DFT (r2SCAN) predicts that CrV$_{3}$O$_{9}$ in C2/c, No. 15 has a density of 2.98 g/cm³, an energy above competing phases of 15 meV/atom and a cohesive energy of 5.80 eV/atom.
DFT (r2SCAN) gives Rb$_{4}$Ir$_{4}$Pt$_{4}$Ge$_{3}$SiAs$_{4}$ in P4mm, No. 99 a density of 8.71 g/cm³.
r²SCAN+U+rVV10 predicts that Cu$_{3}$O$_{2}$(O$_{2}$) in P$\bar{1}$, No. 2 has a density of 6.09 g/cm³ and an energy above competing phases of 102 meV/atom.
DFT (r2SCAN) gives CuTiS$_{2}$ in R3m, No. 160 (nonmagnetic calculation) a density of 4.45 g/cm³, a cohesive energy of 4.73 eV/atom and a states at Fermi level of 0.525 per eV per atom.
r²SCAN+rVV10 predicts that Y4O4NF in P-3m1 has a density of 5.37 g/cm³ and a cohesive energy of 6.96 eV/atom.
DFT (r2SCAN) gives Au$_{4}$Ge$_{3}$P$_{5}$ in P1, No. 1 a density of 8.17 g/cm³, an energy above competing phases of 19 meV/atom, a cohesive energy of 3.67 eV/atom and a states at Fermi level of 0.16 per eV per atom.
DFT (r2SCAN) gives Sc$_{3}$InHfN$_{5}$ in R3m, No. 160 a density of 7.10 g/cm³, an energy above competing phases of 84 meV/atom, a cohesive energy of 6.17 eV/atom and a states at Fermi level of 0.09 per eV per atom.
DFT (r2SCAN) gives YPaAs$_{2}$ in R$\bar{3}$m, No. 166 a density of 7.90 g/cm³, an energy above competing phases of 18 meV/atom, a cohesive energy of 5.56 eV/atom and a states at Fermi level of 0.64 per eV per atom.
DFT (r2SCAN) gives Be$_{2}$GaPN$_{4}$ in Pmn2$_{1}$, No. 31 a density of 4.23 g/cm³, an energy above competing phases of -15 meV/atom and a cohesive energy of 5.18 eV/atom.
DFT (r2SCAN) predicts that Mo$_{3}$Ni$_{3}$C in Fd$\bar{3}$m, No. 227 has a density of 9.52 g/cm³, an energy above competing phases of 45 meV/atom, a cohesive energy of 5.54 eV/atom and a states at Fermi level of 1.10 per eV per atom.
r²SCAN+U predicts that HgCrO$_{4}$ in P2$_{1}$/c, No. 14 has a density of 6.06 g/cm³ and an energy above competing phases of -14 meV/atom. Measurements on it find a density of 6.14 g/cm³.
r²SCAN+rVV10 gives KAgSc2O4 in P-3m1 a density of 4.61 g/cm³ and a cohesive energy of 5.79 eV/atom.
r²SCAN+rVV10 gives Rh$_{2}$ZnTe in Fm$\bar{3}$m, No. 225 a density of 10.76 g/cm³, an energy above competing phases of 271 meV/atom, a cohesive energy of 4.11 eV/atom and a states at Fermi level of 0.88 per eV per atom.
r²SCAN+U predicts that Zn11Fe6Ti6O32 in R32 has a density of 5.13 g/cm³ and an energy above competing phases of 9 meV/atom.
DFT (PBEsol) gives Na$_{2}$TiO$_{3}$ in Cmc2$_{1}$, No. 36 a density of 2.70 g/cm³ and an energy above competing phases of 31 meV/atom. In experiments on Na2TiO3 (phase not stated), the density is 3.19 g/cm³.
DFT (r2SCAN) gives CaMg3S4 in R-3m a density of 2.65 g/cm³, an energy above competing phases of 24 meV/atom and a cohesive energy of 4.23 eV/atom.